First-principles data

* Mo₃Si (Pm-3n), suspended (111)-oriented film, 0.74 nm in thickness,, 11 atomic layers, Si-terminated on both sides, T = 300 K, transport along [1-21]: PBEsol + non-self-consistent spin-orbit coupling on rescaled r2SCAN geometries (remark: not checked against measurements) Sharvin conductance per unit width 3.06 G₀/nm, ballistic conductance normalised to cross-sectional area 0.322 ×10¹⁵ S/m², specific ballistic conductance (G/A) divided by its bulk value 0.416, CRTA conductivity divided by the bulk value at identical τ 0.104
* GaN, F–Cd defect pair (Fᵢ–Cd_Ga), energetically preferred configuration in each charge state: r2SCAN (remark: the spin is unsure; not checked against measurements) relaxation volume of the defect with charge 0 19.4 Å3, slope of the defect formation energy versus biaxial strain in the (001) plane (tensile positive) for charge state 0 -256 meV/%, strain sensitivity of the defect formation energy under [100] uniaxial tensile stress, signed minimum over orientations (q = 0) -92 meV/%, strain sensitivity of the defect formation energy under [100] uniaxial tensile stress, signed maximum over orientations (q = 0) -74 meV/%
* SnO₂ (space group P42/mnm) with 2.08% of the Sn atoms replaced by As (5.7×10²⁰ cm⁻³), periodically repeated neutral dopants, lattice constants fixed at the undoped r2SCAN values, no SOC: LAK on r2SCAN geometries (remark: not checked against measurements) VBM energy of the doped crystal relative to the pristine VBM, after alignment at the host cores -0.001 eV, VBM spectral weight 99 %, atom-projected weight of As at the valence band edge E_V 0.0 %, conduction-band shift ΔE_c relative to the undoped crystal, aligned at the host cores -0.191 eV, Bloch character retained by the conduction band edge 93 %, fraction of the conduction band edge state on arsenic 4.2 %
* self-trapped holes (a peroxide at charge +2) in amorphous InGaZnO4 (cooled at 3 K/ps), on atoms within a few Å of an O site at the top of the valence band, originally bonded to Ga at 1.86 Å, Zn at 2.01 Å, Ga at 2.08 Å, Zn at 2.16 Å: r2SCAN (remark: a learned potential made the glass; not checked against measurements, and a related check on crystals missed; a single hole may be bound too weakly; one site in one model; includes a lasting rearrangement of the glass) (2+/+) defect level below the bottom of the conduction band 1.24 eV, (2+/+) defect level above the top of the valence band 0.21 eV
* the aqueous cleavage of the Si-O bond of Si(OH)3-OTi(OH)3 (a cluster model of a silicate of Ti) by acid hydrolysis with H3O⁺, 3 further explicit waters, etchant at 1 mol/L, associative path: ωB97M-V/SMD//B3LYP-D4 (remark: this method missed its lab check; the change with temperature is unreliable; the metal has fewer neighbors than in many solids, so may react far more easily than its film; the metal may hold too few waters; forms with a further bridge, which can be much lower, were left out) Gibbs free energy of activation ΔG‡ at 80 °C for the greatest climb from the reactants or any previously reached minimum 58.6 kJ mol⁻¹, log₁₀(k_TST/s⁻¹) per bond (80 °C, [etchant] = 1 M) 4.2, Gibbs free energy of activation ΔG‡ at 160 °C for the greatest climb from the reactants or any previously reached minimum 78.5 kJ mol⁻¹, log₁₀(k_TST/s⁻¹) per bond (160 °C, [etchant] = 1 M) 3.5
* gaseous Mn(OH), name: hydroxomanganese: G0W0@ωB97X-D3(BJ)//ωB97X-D3(BJ) (remark: not checked against measurements) BE of occupied level 1 (levels counted from the highest, degeneracies grouped) 7.5 eV, BE of occupied level 2 (levels counted from the highest, degeneracies grouped) 10.4 eV, BE of occupied level 3 (levels counted from the highest, degeneracies grouped) 10.8 eV, BE of occupied level 4 (levels counted from the highest, degeneracies grouped) 12.0 eV, BE of occupied level 5 (levels counted from the highest, degeneracies grouped) 13.3 eV, BE of occupied level 6 (levels counted from the highest, degeneracies grouped) 13.4 eV
* (010)-oriented monoclinic ZrO₂ between two (001)-oriented TiN electrodes with O added at an areal density of 5.5 nm⁻², Zr atom (bonded to 6 O at 2.03 to 2.31 Å and 1 F at 2.14 Å; bonded to the added F; 3.3 Å into the monoclinic ZrO2(010) from the electrode's outer plane) at F on O's site (2.0 Å into the monoclinic ZrO2(010) from the electrode's outer plane) in a stack: LAK ΔSCF on r2SCAN geometries (remark: atoms' shifts narrowly missed their lab check; one small model of the interface; without the defect, a final state screened by an electron from the metal, up to 1 eV under the poorly screened one; a final state screened by an electron from the metal, up to 1 eV under the poorly screened one) ΔE_B(Zr 3d) relative to the same atom in the defect-free system 0.14 eV
* gaseous BCl2(PH3), name: dichloro(phosphine)boron: binary-encounter-Bethe (BEB) theory on G0W0 levels//ωB97X-D3(BJ) (remark: this method missed its lab check) maximum total electron-impact ionization cross section 14.4 Å²
* α-quartz SiO₂ (P3₂21), H–P defect pair (Hᵢ–P_Si), M_tot = 1 μ_B at q = +1, M_tot = 0 μ_B at q = 0, metastable state at q = 0: HSE06 (remark: it has rearranged away from the named sites; one charge is never the lowest (negative U); such values missed their lab check) relaxation energy in charge state +1, from the equilibrium geometry of charge state 0 1.77 eV, relaxation energy in charge state 0, from the equilibrium geometry of charge state +1 2.05 eV
* bixbyite In2O3 (Ia-3), Ti on In's site next to interstitial O, charge +2, C1 symmetry: RPBE at r2SCAN's lattice (remark: further local modes may be missing) O–O bond length at the defect 1.373 Å
* single Fe adatom on a MoTe₂ monolayer: r2SCAN+rVV10 (remark: this method missed its lab check on barriers; assumes that the spin changes freely along the path) lowest hopping diffusion barrier 0.600 eV
* MgZn7Se8 (F-43m), B on Zn's site, an ordered alloy, on the 24g site with 4 Se neighbours at a mean 2.46 Å: DD-RSH-CAM (remark: a charge may not be stable; this method missed its lab check) (+/-) defect level above the top of the valence band 3.11 eV, (+/-) defect level below the bottom of the conduction band 0.09 eV
* bare SnO₂(110) (rutile), recoil ejection of O from the surface, θ = 25° from the outward normal, φ random over open azimuths, highest atom O with 2 O-Sn surface bonds, 1.29 nm² cell, T = 0 K: HSE06 on r2SCAN geometries (remark: not checked against measurements; not converged with the k-mesh) neutral O removal energy at frozen geometry 5.29 eV
* baddeleyite-type HfO₂, Hf-site Ag, charge -2, spin 1/2, about C1 symmetry, nucleus: O with 4 Hf at 2.10 to 2.27 Å, 4.47 Å from the atom with the most spin: r2SCAN on HSE06 geometries (remark: in a test radical the isotropic part was over 25% off the all-electron value) ¹⁷O Fermi contact term -6.42 MHz, ¹⁷O anisotropic HFCC A_aniso (A∥ = A_iso + 2A_aniso) -2.76 MHz
* amorphous indium gallium zinc oxide with an atomic ratio of In:Ga:Zn = 1:3:2, In atom (bonded to 6 O; 3.98 Å from the defect) at an O vacancy with one H 3.6 Å away (charge -1; as H on metal; the missing O was bonded to 1 Ga and 3 Zn; the metals nearest to the vacant site are Zn at 1.2 Å, Ga at 1.6 Å, Zn at 2.4 Å, Ga at 3.0 Å and Ga at 3.5 Å): r2SCAN (remark: such values missed their lab check, which had only other elements; a learned potential made the glass; metals trap two of the electrons, and in HSE06 such forms are almost never as stable as charge +1) ¹¹⁵In nuclear quadrupole coupling constant (C_Q) -343 MHz, EFG tensor asymmetry 0.49
* GaAs, vacancy–Si defect pair (V_Ga–Si_As), charge -2, C3v symmetry, local vibrational mode: the only one, 2-fold degenerate: HSE06 at r2SCAN's lattice harmonic frequency calculated in the 64-atom host supercell with one k-point 378 cm⁻¹
* alpha-Al₂O₃, Ga–Cl defect pair (Ga_Al–Cl_O), charge +2, spin 1/2, about C1 symmetry, nucleus: O with 4 Al at 1.90 to 2.10 Å, 2.34 Å from the atom with the most spin: HSE06 ¹⁷O Fermi contact term -42.4 MHz, ¹⁷O anisotropic HFCC A_aniso (A∥ = A_iso + 2A_aniso) -53.4 MHz, eQV_zz/h at the ¹⁷O nucleus -3.88 MHz, asymmetry parameter of the electric-field-gradient (EFG) tensor 0.39, net spin within the atom's Voronoi cell 0.317 electrons, s-projected spin magnetization within the atom's PAW sphere 0.008 electrons
* aqueous H₂F₃⁻ scission of the Si-O bond of Si(OH)₂-O within the cyclic cluster Si(OH)₂O(SiH₂O)₃, a SiO₂ model, associative pathway, 3 additional explicit waters, etchant concentration 1 mol/L: ωB97M-V/SMD//B3LYP-D4 (remark: this method missed its lab check) gas-phase electronic energy term in the Gibbs free energy barrier ΔG‡ at 25 °C -98.4 kJ mol⁻¹, continuum solvation component of the Gibbs free energy barrier at 25 °C 59.6 kJ mol⁻¹, zero-point vibrational energy (ZPVE) contribution to the Gibbs energy of activation at 25 °C 13.3 kJ mol⁻¹, thermal enthalpy term ΔH‡_therm of the Gibbs energy of activation at 25 °C -5.0 kJ mol⁻¹, entropy correction (-TΔS) to the Gibbs activation energy at 25 °C 69.1 kJ mol⁻¹
* isolated B adatom on Mo(100): transition-state theory on PBEsol (remark: the same calculation in r2SCAN+rVV10 missed its lab check on barriers; the prefactor is assumed, and may be tenfold off) adatom hop rate per path along the easy diffusion direction at 25 °C 5.7e-18 s⁻¹, adatom hop rate per path along the easy diffusion direction at 100 °C 7.8e-12 s⁻¹, adatom hop rate per path along the easy diffusion direction at 250 °C 8.3e-05 s⁻¹, adatom hop rate per path along the easy diffusion direction at 400 °C 0.70 s⁻¹
* aqueous oxidation of the Si-Sb bond of SiH2(OH)-SbH2 (a cluster model of antimony-doped silicon) by peracetic acid, 3 additional explicit water molecules, 1 M etchant, stepwise oxidation: r2SCAN-D4/SMD//B3LYP-D4 (remark: this method missed its lab check; in ωB97M-V/SMD it lies below a neighboring minimum, so is no barrier from that side) Gibbs free energy difference ΔG at 25 °C of transition state 1 (Si-O formation accompanied by H transfer) with respect to the sum of the isolated reactants 61.4 kJ mol⁻¹
* GaP, vacancy–Mg defect pair (V_P–Mg_Ga), charge -3, spin 1/2, about Cs symmetry, nucleus: P with 4 Ga at 2.33 to 2.43 Å, 2.43 Å from the atom with the most spin, mean of 2 alike: HSE06 (remark: the isotropic part lacks core polarization) ³¹P HFC A_xx (principal value of smallest magnitude) 56.3 MHz, median-magnitude eigenvalue of A(³¹P) 57.4 MHz, largest-magnitude eigenvalue of A(³¹P) 79.0 MHz
* gas-phase ligand exchange PtH2(MeCp)(CH3) + SiH4 → PtH3(MeCp) + SiH3CH3: PW6B95-D3(BJ)//ωB97X-D3(BJ) (remark: not checked against measurements; a far lower saddle may exist) activation enthalpy at 298 K relative to the separated reactants on the singlet surface 191.4 kJ mol⁻¹
* B3 AlP, P-site Sn, net charge -1 e: r2SCAN + T-matrix (remark: not checked against measurements; the defect's scattering is probably a little low; a charged defect's resonance can depend on the cell's size) lowest resonance frequency of phonon scattering from scattering phase shifts, sharp and broad resonances alike 2.5 THz
* Si–O cleavage reaction SiF₃–OZr(OH)₃ + F⁻ in water (zirconium silicate cluster model), explicit solvation by 3 further H2O, 1 mol dm⁻³ etchant, associative mechanism as an alternative to the lowest route found: PBE0-D3(BJ)/SMD//B3LYP-D4 (remark: this method missed its lab check; the metal has fewer neighbors than in many solids, so may react far more easily than its film; the metal may hold too few waters; forms with a further bridge, which can be much lower, were left out) Gibbs free energy of activation ΔG‡ at 25 °C for the greatest climb from the reactants or any previously reached minimum 48.7 kJ mol⁻¹
* elementary step Si₂H₆* → SiH₃SiH₂* + H* on NiSi(111) (Ni/Si termination, PF₃ precoverage 2.6 nm⁻²), in-plane cell area 1.16 nm²: harmonic transition-state theory on rev-vdW-DF2 (remark: this method missed its lab check on clean surfaces' barriers; the layer rearranges into a higher form than its reference, and a lower one may exist; any barrier to entering the layer is left out) base-10 logarithm of the reaction probability per incident gas molecule at 300 °C, if not blocked by the layer -3.4
* a 6-atom In cluster on bare InP(110), unreacted with the surface: PBEsol (remark: the same calculation in r2SCAN+rVV10 missed its lab check; the flat form isn't level) heaped or upright form energy, taken relative to the flat-lying form 0.53 eV
* amorphous indium zinc oxide with an atomic In:Zn ratio of 2:1, O atom (of those within 4 Å) whose 1s level changes most at an O vacancy (charge +2): r2SCAN with a full core hole (remark: such values missed their lab check; a learned potential made the glass; some sites aren't minima in HSE06; some sites include a lasting rearrangement of the glass) E_onset(defect) − E_onset(defect-free) for the O K edge of the same atom, averaged over 35 sites -0.22 eV, O K-edge absorption onset shift relative to the same atom without the defect, minimum over 35 sites -1.20 eV, highest value over 35 sites of the oxygen K-edge X-ray absorption onset shift, referenced to the same atom without the defect 0.49 eV, 1σ scatter of the energy shift of the O K-edge XAS onset over 35 sites 0.36 eV, ΔE_onset at the O K absorption edge (same atom, with defect minus without), mean over the 4 sites with 2 In + 1 Zn coordination -0.25 eV, ΔE_onset at the O K absorption edge (same atom, with defect minus without), mean over the 3 sites with 2 In + 2 Zn coordination -0.20 eV
* bare MgO(100), ordered monolayer of the sulfonic acid C8H18O3S (R-SO3H → RSO3* + H*, R = octyl, H* on a surface anion), 3.25 molecules per nm², 2 per cell: r2SCAN+rVV10 on rev-vdW-DF2 geometries (remark: not checked against measurements) reaction energy per molecule relative to the uncoated surface and gas-phase molecules (negative = favorable) -2.87 eV
* third transition state in the aqueous cleavage of the Si-N bond of Si(NH2)2(OH)-NH2 (a cluster model of silicon nitride) by OH⁻ with N(CH3)4⁺, 3 further explicit waters, etchant at 1 mol/L, its parts already together, associative path; at this point: Si-N breaks and H transfer: B3LYP-D4/C-PCM interatomic distance r(Si-N) for the bond to the departing group 2.207 Å, imaginary-mode frequency ν_i (magnitude) 504 cm⁻¹
* clean Ir(111), band of the skeletal bend at N bonded to two C, Ir and Ti (mixed with the skeletal bend at Ti bonded to three Ir and three N; the lower in wavenumber of 2 such; 2 modes per cell) at the reacting site after the step Ti(NMe2)4 → Ti(NMe2)3* + NMe2*, in-plane cell area of 1.0 nm²: PBEsol (remark: not checked against measurements; the product may have lower forms) IR intensity per cell from the dynamic dipole normal to the surface 0.9 km/mol
* clean Cu(110), Cl atom (in ClH2Si; bonded to Si) of the adsorbed product of the step SiH2Cl2 → SiH2Cl* + Cl*, 0.93 nm⁻² coverage: r2SCAN ΔSCF on r2SCAN+rVV10 geometries (remark: its lab check passed, but had no case like this; the product may have lower forms) Cl 2p3/2 core-level binding energy relative to E_F (calibrated against one experimental peak) 198.99 eV
* amorphous indium gallium oxide with an atomic In:Ga ratio of 3:1, Ga atom (bonded to 5 O; to 4 O without the defect; 3.59 Å from the defect) at an O vacancy with one H 3.7 Å away (charge -1; as H on metal; the missing O was bonded to 2 In and 1 Ga; the metals nearest to the vacant site are In at 2.0 Å, In at 2.0 Å, In at 3.4 Å, In at 3.4 Å and In at 3.5 Å): r2SCAN (remark: not checked against measurements; a learned potential made the glass; metals trap two of the electrons, and in HSE06 such forms are almost never as stable as charge +1; without the cell's charged background, about 0.2 eV higher per unit of positive charge; with the core hole its sign may differ) initial-state Ga 1s core-level shift (CLS) from the mean Ga binding energy in the defect-free film -0.30 eV, initial-state Ga 1s core-level binding energy shift relative to the same atom in the defect-free structure -0.33 eV